(010)-oriented orthorhombic MgPd2Sn2 surface [No. 59] by learned potential, on a structure that it relaxed and DFT didn't => adsorption energy of H by a learned potential, on a structure that it relaxed and DFT didn't -0.28 eV